tetragonal ZrSiO(203) (P4/nmm)
functional: DFT-r2SCAN
work function: 4.32 eV

tetragonal Ba2Nb4O7 (I4/mmm)
functional: DFT-r2SCAN
formation energy: -2.34 eV/atom

monoclinic NaBeAlTe3(110) (Cc)
functional: r²SCAN+rVV10
surface energy: 0.38 J/m2

orthorhombic Cs2Mg2(NH2)Br5 (Amm2)
functional: r²SCAN+rVV10
density: 3.92 g/cm³
energy above competing phases: -2 meV/atom
cohesive energy: 3.38 eV/atom

monoclinic Ta5Nb2Ge4C4 (P2/m)
functional: DFT-r2SCAN
computed band gap: 0.00 eV

fcc lanthanum
functional: DFT-r2SCAN
net magnetic moment: 0.00 μB/atom

tetragonal Zr5Ni6Sn5 (I-4m2), elements: metals
functional: DFT-r2SCAN
remark: another defect is cheaper
energy of the cheapest swap of two unlike atoms: 3.18 eV

TlYW2O8 (C2/c)
functional: r²SCAN+rVV10
shear modulus: 49 GPa
Young's modulus: 130 GPa

rhombohedral Ba2Sr2ZnTiSb2O12 (R-3)
functional: DFT-HSE06
computed least direct gap: 4.19 eV
computed band gap with spin-orbit coupling: 4.19 eV

tetragonal CuBe2InTe4 (I-4)
functional: r²SCAN+rVV10
bulk modulus: 56 GPa

monoclinic Y4Ga2O9(20-1) (P21/c)
functional: DFT-r2SCAN
ionization energy: 5.51 eV

B2ONF (Cmcm)
functional: DFT-r2SCAN
electronic permittivity by r2SCAN: 2.58

hexagonal Ti2SiN(10-10) (P63/mmc)
functional: the study of adsorption in HSE06 (starting from r²SCAN's structures)
adsorption energy of H by HSE06: -0.19 eV
adsorption energy of OH by HSE06: -1.12 eV
adsorption energy of H less that of OH by HSE06: 0.93 eV

trigonal PdPt5 (P-3m1)
functional: a learned potential, on slabs that it relaxed and DFT didn't
mean surface energy of the equilibrium shape, from slabs that a learned potential relaxed and DFT didn't: 2.20 J/m²
share of the equilibrium shape on its main form of face, from slabs that a learned potential relaxed and DFT didn't: 46 %
flatness of the equilibrium shape, from slabs that a learned potential relaxed and DFT didn't: 1.04
elongation of the equilibrium shape, from slabs that a learned potential relaxed and DFT didn't: 1
sphericity of the equilibrium shape, from slabs that a learned potential relaxed and DFT didn't: 0.92

monoclinic KBa7V4O16TeI(010) (Cm)
functional: DFT-r2SCAN
surface energy: 0.47 J/m2

tetragonal SnGe2S5 (P41212)
functional: r²SCAN+rVV10
bulk modulus: 29 GPa

monoclinic BaTi3O7 (barium trititanate) (C2/m)
functional: DFT-r2SCAN
energy above competing phases: 30 meV/atom

monoclinic Sc4ZrN4(10-2) (C2/m)
functional: DFT-r2SCAN
surface energy: 1.44 J/m2

MgGa2SiP4 (I-4), (100) surface
functional: DFT-r2SCAN
surface energy: 1.11 J/m2

hexagonal Y6BeC5 (P63/mcm)
functional: r²SCAN+rVV10
bulk modulus: 113 GPa

tetragonal GdSiPN4 (I-4)
functional: DFT-r2SCAN
bulk modulus: 148 GPa

monoclinic CuMgBeInTe4 (Pc)
functional: r²SCAN+rVV10
formation energy: -0.51 eV/atom

hexagonal Zr4SnB2N2(0001) (P-6m2)
functional: DFT-r2SCAN
surface energy: 1.66 J/m2

brannerite-type MgV2O6 (C2/m)
functional: r²SCAN+U
bulk modulus: 60 GPa